DFT results

formula, space group, functional, remark, result
RuPd, P4/mmm, PW91, -, density of states within about 0.4 eV of the Fermi level 1.393 states/eV per atom
Pd3Rh, Pm-3m, revPBE, -, density of states within about 0.4 eV of the Fermi level 1.668 states/eV per atom
ordered Zr0.25Ti0.75C, "Pm-3m, No. 221", PBEsol, -, density of states within about 0.4 eV of the Fermi level 0.166 states/eV per atom; shear modulus (Hill average) 182.1 GPa; Young's modulus (Hill average) 440.2 GPa; highest zone-centre vibration of the computed cell 677.5 cm⁻¹; energy of mixing from ZrC and TiC in the Fm-3m structure 81.02 meV/atom; Poisson's ratio (Hill average) 0.209
ordered Ta0.5Nb0.5Al3, "Cmmm, No. 65", r2SCAN, -, density of states within about 0.4 eV of the Fermi level 0.140 states/eV per atom; energy of mixing from TaAl3 and NbAl3 in the I4/mmm structure -1.085 meV/atom
AuRh2Sc3, "P-3m1, No. 164", BLYP, -, density of states within about 0.4 eV of the Fermi level 0.630 states/eV per atom
gold, "Im-3m, No. 229", PBE, doubtful, density of states within about 0.4 eV of the Fermi level 0.274 states/eV per atom
PdIr, "P4/mmm, No. 123", LDA (VWN), -, density of states within about 0.4 eV of the Fermi level 1.288 states/eV per atom
pyrite-type RhSe2, Pa-3, PBE, -, density of states within about 0.4 eV of the Fermi level 0.666 states/eV per atom